DFT results

NbNiRuGa in I-4m2 / r²SCAN / unscreened intraband plasma energy 1.73 eV / lowest unscreened intraband plasma energy over electric-field directions 1.56 eV / ħω of the lowest plasmon 16.96 eV / α<sub>s</sub> (opaque sample) 42 % / fraction of daylight transmitted by a 10-nm-thick film 13 % / energy width ΔE of the hyperbolic window 0.00 eV
YMg<sub>5</sub>Pt in Cmcm / r²SCAN / electronic density of states N(E<sub>F</sub>) with SO coupling 0.41 per eV per atom / binding energy per atom relative to free atoms (SOC included) 2.97 eV atom⁻¹
Ca<sub>6</sub>Sn<sub>2</sub>P in P-62m / r²SCAN / (ρλ)_max (worst transport axis) 69.1 ×10⁻¹⁶ Ω m² / transport spin polarization P<sub>t</sub> 59 %
AgSnTeSe4 in Imma / r2SCAN+rVV10 / zz component of the Ag electric-field-gradient tensor in its principal axis system 3.31 ×10²¹ V/m² / asymmetry parameter of the electric field gradient at Ag 0.82 / zz component of the Sn electric-field-gradient tensor in its principal axis system -2.10 ×10²¹ V/m² / asymmetry parameter of the electric field gradient at Sn 0.72 / zz component of the Te electric-field-gradient tensor in its principal axis system -24.2 ×10²¹ V/m² / asymmetry parameter of the electric field gradient at Te 0.36
VWAl in Cmcm / r²SCAN / average interband ε₂ between 800 and 2500 nm 42
ZnInGaO<sub>4</sub> in Cmcm / r²SCAN / elastic stiffness C11 251 GPa / elastic stiffness C12 89.5 GPa / elastic stiffness C13 75.7 GPa / elastic stiffness C22 313 GPa / elastic stiffness C23 170 GPa / elastic stiffness C33 328 GPa
Fe2Pd3Pt3 in Pmmm / r²SCAN / site-projected magnetic moment of Fe 3.57 μ_B
BaYAgTe<sub>3</sub> in C2/m / r2SCAN+rVV10 / occupied Te 5s band center relative to the valence band maximum -10.62 eV / occupation n_5p per Te atom 4.9 / occupied Te 5p band center relative to the valence band maximum -2.17 eV
Pr<sub>2</sub>Br<sub>5</sub> in P2<sub>1</sub>/m / r2SCAN+rVV10 shifted to the HSE06 gap (remark: 4f levels left out) / calculated absorption onset relative to the band gap 0.21 eV / direct-transition absorption onset at α = 10 × 10⁴ cm⁻¹ 1.91 eV / direct-transition absorption coefficient α(589 nm) 14 per μm / ideal solar cell efficiency η (thickness L = 0.5 μm, direct absorption) 22.4 %
La<sub>3</sub>Si<sub>2</sub>O in C2/c / r²SCAN / enthalpy of formation -1.5 eV atom⁻¹
vacancy-ordered double perovskite rubidium hexaiodopalladate(IV) / r2SCAN+rVV10 / absorption cross section per unit volume of a small sphere in water from 400 to 700 nm 16 μm²/μm³ / absorption cross section per unit volume of a small sphere in water from 700 to 1350 nm 9.3 μm²/μm³
K<sub>2</sub>GaPuBr<sub>6</sub> in P2<sub>1</sub>/c / r2SCAN+U / enthalpy of formation -1.7 eV atom⁻¹